Computed values

Q: What does LAK with a full core hole on r2SCAN geometries give for a random O atom in amorphous indium gallium oxide with an atomic In:Ga ratio of 1:1 (defect-free) (remark: such values missed their lab check; a learned potential made the glass)?
A: The centre of gravity of the oxygen K-edge X-ray absorption from 528 to 548 eV, with 1 eV broadening and the energy scale set by the measured ZnO peak, largest of 64 site values is 539.05 eV, the site-to-site scatter of the normalized first moment of the O K-edge absorption spectrum (1σ, 64 sites) is 0.27 eV, the centre of gravity of the oxygen K-edge absorption spectrum in the range 528–548 eV (broadened by 1 eV, calibrated to the experimental ZnO peak), mean for the 15 sites with 2 In and 1 Ga nearest neighbours is 538.52 eV, the centre of gravity of the oxygen K-edge absorption spectrum in the range 528–548 eV (broadened by 1 eV, calibrated to the experimental ZnO peak), mean for the 12 sites with 2 In and 2 Ga nearest neighbours is 538.64 eV, the 7-site mean of the normalised first moment M1/M0 of the O K-edge XAS for absorbers bonded to 3 In (528–548 eV integration window, 1 eV broadening, calibrated against the measured ZnO peak) is 538.16 eV and the centre of gravity of the oxygen K-edge absorption spectrum in the range 528–548 eV (broadened by 1 eV, calibrated to the experimental ZnO peak), mean for the 6 sites with 3 In and 1 Ga nearest neighbours is 538.41 eV.

Task: estimate the ωB97X-D3(BJ) result for the transition state of the gas-phase protolysis AlH(CH3CH(CH3)O)(CH3) + H2 → AlH2(CH3CH(CH3)O) + CH4 (singlet path).
Answer: length of the forming H–C bond 1.48 Å and Mayer bond index for the forming H-C bond 0.30

Task: estimate the r2SCAN molecular dynamics result for the recoil ejection of S from the surface of initially clean Cu(110) surface with S at a coverage of 11.2 × 10¹⁴ cm⁻² (0.72 nm² slab at 0 K, outermost S with 4 bonds to substrate Cu, launched at 6.542 eV along the outward normal, single run).
Answer: kinetic energy of S along the surface normal at t = 104.25 fs 0.65 eV

Q: What does ωB97X-D3(BJ) give for an intermediate of the gas-phase ligand exchange Cu(hfac)(cod) + AlH3 → CuH(cod) + AlH2(hfac) (singlet, with both the old and the new bonds; cod: 1,5-cyclooctadiene, hfac: hexafluoroacetylacetonate)?
A: The ΔS with respect to the free reactants at 298 K and 1 bar is -155.1 J/(mol K), the r(Cu–Al) for the extra bond linking the two reactants is 2.67 Å, the Mayer bond order for the additional inter-reactant Cu-Al bond is 0.29 and the Σq_Hirshfeld (atoms of reactant 1) is 0.24 e.

Task: estimate the DD-RSH-CAM result for interstitial Ru in luzonite-type Ga0.75Al0.25As (ordered alloy) (remark: a lower state may be missing; this method missed its lab check on levels).
Answer: E_ZPL (electron capture, initial charge +1) 1.26 eV, Franck-Condon shift dFC for capture of an electron by a center of charge +1 0.19 eV, mean phonon energy ħω for electron capture at q = +1 24 meV, lower limit of the Huang-Rhys parameter for electron capture at q = +1 8.2, configuration-coordinate crossing-point barrier for electron capture by the +1 charge state 1.46 eV and emission maximum assuming radiative electron capture by a center of charge +1 1.07 eV

Q: What does r2SCAN + harmonic transition-state theory give for Cl hopping between interstitial positions in Au (Fm-3m, no. 225) (remark: not checked against measurements; the small cell strains the interstitial, raising its energy; the small cell strains the saddle, raising its energy; the barrier differs much at the rougher settings that chose the path; most of the impurity would be trapped at vacancies, so a measured diffusivity would be lower)?
A: The common logarithm of the diffusion constant in m² s⁻¹ at 100 °C is -10.7, the common logarithm of the diffusion constant in m² s⁻¹ at 400 °C is -8.6, the common logarithm of the diffusion constant in m² s⁻¹ at 800 °C is -7.6, the Arrhenius activation energy Ea of diffusion at 400 °C is 0.35 eV and the log₁₀[D₀/(m² s⁻¹)] at 400 °C is -6.0.

Q: What does RPBE give for Zr adatom at a close-packed V(110) step (remark: the same calculation in r2SCAN+rVV10 missed its lab check on metal adatoms; the program warned about an electronic state)?
A: The adatom adsorption energy at the lower step edge, referenced to the isolated atom (negative if bound) is -6.079 eV.

Task: estimate the GGA-PBEsol result for rutile TiO2 with 4 V for Ti and 1 Ti vacancy in 12 formula units (lowest arrangement found, stress-free, space group P1) (remark: not checked against measurements).
Answer: calculated VBM–CBM gap 1.58 eV

Q: What does LAK on r2SCAN geometries give for an O atom (bonded to 2 Ga and 1 Zn; 3.01 Å from the defect) at an O vacancy holding one H (charge -1; as H on metal; the missing O was bonded to 2 Ga and 1 Zn; nearest metals Ga at 1.4 Å, Ga at 1.6 Å, Zn at 1.7 Å, Zn at 3.2 Å and Zn at 3.3 Å) in amorphous gallium zinc oxide with an atomic Ga:Zn ratio of 1:5 (remark: such values missed their lab check; a learned potential made the glass; it may ionize in a larger cell; metals trap two of the electrons, and in HSE06 such forms are almost never as stable as charge +1)?
A: The ¹⁷O quadrupolar coupling constant C_Q is 4.65 MHz.

Q: What does optB88-vdW//rev-vdW-DF2 give for the reaction Hf(cyclo[C(CH2)CHCHCHCH])* → Hf* + cyclo[C(CH2)CHCHCHCH]* on Hf/N-terminated HfN(100) (remark: the same calculation in rev-vdW-DF2 missed its lab check; DFT didn't follow the whole path)?
A: The Ea from the adsorbed reactant is 1.56 eV.

Q: What does DD-PBE0 on HSE06 geometries give for the H-Y pair (H_i–Y_Al) in w-AlN (charge 0, spin 1/2, about Cs symmetry, nucleus: H with 2 Al at 2.00 Å, 4 N at 2.04 to 2.28 Å and 1 Y at 2.15 Å, part of the defect and with the most spin) (remark: this charge is never the stable one)?
A: The A_iso(¹H) is 1081 MHz, the T(¹H) (A∥ = A_iso + 2T) is 2.31 MHz and the Voronoi atomic spin population ρ is 0.529 electrons.

Q: What does LAK on r2SCAN geometries give for an O atom (bonded to 2 In, 1 Ga and 1 Zn; to 3 In and 1 Zn without the defect; 2.48 Å from the defect) at interstitial H (charge -1; as a hydroxyl; nearest metals Zn at 2.5 Å, In at 2.7 Å, Zn at 2.7 Å, Zn at 2.8 Å and In at 3.1 Å) in amorphous In-Ga-Zn oxide (In:Ga:Zn = 2:1:3) (remark: such values missed their lab check; a learned potential made the glass; metals trap two of the electrons, and in HSE06 such forms are almost never as stable as charge +1; includes a lasting rearrangement of the glass)?
A: The ¹⁷O quadrupolar coupling constant C_Q is -1.60 MHz.

Task: estimate the HSE result for the O-P pair (O_i–P_Si) in β-Si3N4 (P63/m, no. 176) (net magnetization 0 μB (q = +1), 1 μB (q = 0), metastable geometry for q = +1) (remark: it has rearranged away from the named sites; the pair isn't bound at some charges).
Answer: total mass-weighted distortion ΔQ (+1/0) 4.00 amu^½ Å and largest single-atom relaxation between charge states +1 and 0 0.75 Å

Task: estimate the r2SCAN-D4//ωB97X-D3(BJ) result for the addition reaction WO2Cl2 + HF → WO(OH)Cl2F in the gas phase (remark: not checked against measurements; part of the path wasn't followed, so the barrier may be higher).
Answer: activation enthalpy ΔH‡ at 298 K for the singlet pathway from isolated reactants 11.7 kJ mol⁻¹

Task: estimate the HSE result for Be on C's site next to interstitial H in C (Fd-3m) (net spin 1 μB at charge 0 and 0 μB at charge -1) (remark: the carrier changes its orbital on the way; such barriers missed their lab check, and real ones can be far lower).
Answer: nonradiative hole capture barrier in the Marcus approximation, charge state -1 before capture 0.20 eV

Task: estimate the r2SCAN+rVV10 result for a surface O atom (bonded to H and Si, and to Si of the adsorbate; donating an H bond to O; 0.1 Å below the adsorbate-free surface's top heavy atom) beside intact adsorbed SiF2 on SiO2(0001) (α-quartz, 9.7 geminal silanols/nm²) (coverage = 0.70/nm2).
Answer: length of the O–H bond 1.01 Å, length of the O–Si bond 1.65 Å, O–Si(ads) bond length 2.04 Å and H···O distance of the donated hydrogen bond 1.61 Å

Task: estimate the ωB97M-V/SMD//B3LYP-D4 with 12 explicit outer waters and a learned potential's vibrations result for the aqueous conversion of [Hf(C6H4O2)(OH)(H2O)4]⁺ (pentagonal bipyramidal, singlet, ligand bound by 2 phenolic O) to [Hf(C6H4O2)(OH)(H2O)5]⁺ (dodecahedral, singlet, ligand bound by 2 phenolic O) (balanced by liquid water; ligand, in any protonation state: catecholate) (remark: not checked against measurements; unsure by about 10 kJ/mol).
Answer: standard Gibbs energy change (ΔG°, 25 °C) 13.0 kJ mol⁻¹

Q: What does LAK on r2SCAN geometries give for an O atom (bonded to 3 In; 3.89 Å from the defect) at interstitial H (charge -1; as a hydroxyl; nearest metals In at 2.8 Å, In at 2.8 Å, In at 3.0 Å, In at 3.0 Å and In at 3.2 Å) in amorphous indium gallium oxide with an atomic In:Ga ratio of 2:1 (remark: such values missed their lab check; a learned potential made the glass; metals trap two of the electrons, and in HSE06 such forms are almost never as stable as charge +1; includes a lasting rearrangement of the glass)?
A: The ¹⁷O quadrupolar coupling constant C_Q is 4.86 MHz.

Q: What does r2SCAN+rVV10 give for polar orthorhombic (Pca21) HfO2 with Sr on 6.25% of the cation sites and Mo on 6.25% of the cation sites (0 GPa, Hf28Sr2Mo2O64 quasirandom supercell, single configuration)?
A: The average Bader charge of Sr is 1.59 e, the average Bader charge of Hf is 2.73 e, the average Bader charge of Mo is 2.84 e and the average Bader charge of O is -1.33 e.

Task: estimate the r2SCAN with HSE06 band edges result for interstitial Mn in cubic SrTiO3 (dopant-favourable growth limit, μ_Mn − μ_Mn(elemental) = 0 eV) (remark: a lower state may be missing; not checked against measurements).
Answer: charge-state +4 formation energy (EF at the VB maximum) -5.65 eV, charge-state +3 formation energy (EF at the VB maximum) -4.93 eV, charge-state +2 formation energy (EF at the VB maximum) -2.63 eV and defect formation energy at mid-gap 0.07 eV

Task: estimate the r2SCAN+rVV10 result for the reaction O(surface) + 2 HF(g) → 2 F(surface) + H2O(g) on reconstructed fluorinated h-La2O3(0001) with F, after substitution of 1.7 O nm⁻² by 2 F apiece (1.20 nm² supercell) (remark: not checked against measurements).
Answer: mean energy change of the reaction on going from zero to this coverage -2.18 eV and coverage-averaged reaction energy, 0.8 nm⁻² → this coverage -2.41 eV

Task: estimate the PBE0-D3(BJ)/SMD//B3LYP-D4 result for H2O2-mediated In-N cleavage of cluster InCl2(H2O)-NHIn(OH)2(H2O) (modelling InN) in aqueous solution, O-O bond kept (3 additional explicit water molecules, 1 M etchant, pathway in which the metal first binds the incoming group) (remark: this method missed its lab check; the metal has fewer neighbors than in many solids, so may react far more easily than its film; the metal may hold too few waters; ωB97M-V's barriers on metals are below measured ones; forms with a further bridge, which can be much lower, were left out).
Answer: largest free energy barrier at 25 °C measured from the reactants or any preceding minimum 66.3 kJ mol⁻¹ and log₁₀(k_TST/s⁻¹) per bond (25 °C, [etchant] = 1 M) 1.2

Q: What does r²SCAN give for an O atom (bonded to 2 In, 1 Ga and 1 Zn at 1.91 to 2.40 Å) in amorphous mixed oxide of indium, gallium and zinc in the atomic proportions 3:2:1 (quenched, defect-free, sample ID 3) (remark: such values missed their lab check; a learned potential made the glass)?
A: The ¹⁷O quadrupolar coupling constant C_Q is 4.42 MHz and the electric field gradient asymmetry parameter is 0.54.

Task: estimate the optB88-vdW//rev-vdW-DF2 result for N2H4* → NH2NH* + H* on Cp-precovered Ru(10-15) (1.8 Cp/nm²) (supercell area of 1.69 nm²) (remark: the same calculation in rev-vdW-DF2 missed its lab check on clean surfaces' barriers).
Answer: Ea from the adsorbed reactant 0.64 eV and reverse reaction barrier with respect to separately adsorbed products 1.21 eV

Task: estimate the transition-state theory on RPBE//r2SCAN+rVV10 result for the etch step CH3Cl(g) → CH3 (on 1 S) + Cl (on 1 Zn) (CH3Cl breaking its C-Cl bond) on bare zinc-blende ZnS(110) (1.22 nm² cell) (remark: not checked against measurements).
Answer: lg(r/s⁻¹) per free surface site at 25 °C, starting from the gas at a pressure of 1 Torr -18.8, lg(r/s⁻¹) per free surface site at 250 °C, starting from the gas at a pressure of 1 Torr -9.9 and lg(r/s⁻¹) per free surface site at 600 °C, starting from the gas at a pressure of 1 Torr -5.0

Q: What does r²SCAN give for an In atom (bonded to 6 O; 2.53 Å from the defect) at interstitial H (charge -1; as a hydroxyl; nearest metals In at 2.5 Å, In at 2.6 Å, In at 2.8 Å, In at 2.9 Å and In at 3.3 Å) in amorphous In-Zn oxide (In:Zn = 1:2) (remark: not checked against measurements; a learned potential made the glass; metals trap two of the electrons, and in HSE06 such forms are almost never as stable as charge +1; includes a lasting rearrangement of the glass; without the cell's charged background, about 0.2 eV higher per unit of positive charge; with the core hole its sign may differ)?
A: The initial-state chemical shift of the In 1s binding energy from its mean in the defect-free film is -0.08 eV and the In 1s binding energy shift without final-state effects, relative to the same atom in the absence of the defect is 0.24 eV.

Task: estimate the r2SCAN ΔSCF result for the O atom (of those within 4 Å) whose 1s level changes most at an O vacancy holding two H (charge 0) in amorphous gallium zinc oxide with an atomic Ga:Zn ratio of 5:1 (remark: not checked against measurements; a learned potential made the glass; some sites include a lasting rearrangement of the glass).
Answer: average O 1s binding energy shift of 8 sites with respect to the O average in the defect-free film 0.09 eV, shift in O 1s core-electron binding energy (ΔCEBE) from the O average of the film without defects, minimum of 8 sites -0.62 eV, O 1s binding energy minus its mean over O atoms in the defect-free film, highest of 8 sites 1.02 eV and 1-sigma scatter of the oxygen 1s core-electron binding energy shift (ΔCEBE) across 8 sites 0.55 eV

Task: estimate the HSE06 on r2SCAN geometries result for a Ga atom (bonded to 5 O; 2.45 Å from the defect) at an O vacancy holding two H (charge +2; as one H on metal and a hydroxyl; the missing O was bonded to 2 Ga and 1 Zn; nearest metals Ga at 1.7 Å, Ga at 1.9 Å, Zn at 2.3 Å, Zn at 2.7 Å and Ga at 3.4 Å) in amorphous gallium zinc oxide with an atomic Ga:Zn ratio of 1:1 (remark: such values missed their lab check; a learned potential made the glass).
Answer: ⁷¹Ga QCC (C_Q) -20.0 MHz

Task: estimate the HSE result for the Ta-Ge pair (Ta_Zr–Ge_Zr) in monoclinic ZrO2 (charge 0, spin 1/2, about C1 symmetry, nucleus: O with 1 Ge at 1.84 Å and 2 Zr at 2.12 to 2.16 Å, 1.84 Å from the atom with the most spin) (remark: this charge is never the stable one).
Answer: ¹⁷O A_iso -67.0 MHz, anisotropic ¹⁷O hyperfine coupling constant b (A∥ = a + 2b) -13.3 MHz, CQ(¹⁷O) -4.62 MHz, asymmetry parameter η 0.37, Voronoi atomic spin population ρ 0.081 electrons and net s-electron spin within the atom's projector augmented-wave sphere 0.008 electrons

Task: estimate the RPBE result for In segregated at the Σ5 (310)[001] symmetric tilt grain boundary in fcc Ir (1 solute atom per 0.94 nm²) (remark: the same calculation in r2SCAN missed its lab check).
Answer: E_seg,min (from a bulk Ir substitutional site, negative if bound) -1.17 eV

Q: What does r2SCAN + T-matrix and Boltzmann transport give for a Gd-on-Ga substitution in beta-Ga2O3 (octahedral Ga site, neutral charge state, defect concentration 1 × 10²⁰ cm⁻³) (remark: this method missed its lab check; the longest shear waves are probably too slow)?
A: The average defect scattering rate of 1 THz phonons from the force-constant difference alone is 0.44 ns⁻¹.

Q: What does HSE give for an O-vacancy–Cl complex near the interface of HfO2 on SiO2 on Si(001) (0.1 Å deep in a-SiO2 from interface 1 (top (001) surface of Si)) (remark: one site in one model; the passivant doesn't stay bonded at the defect; its depth differs with its charge)?
A: The total spin magnetic moment (q = -1) is 0.00 μB, the nearest-neighbor distance of the Cl atom, to Hf, charge state -1 is 2.374 Å and the net atomic charge on the Cl atom from IAO population analysis, charge state -1 is -0.38 e.